Computed values

Calculations on Ga4PtCa in Cmcm with r2SCAN meta-GGA yield an E_form of -0.62 eV/atom.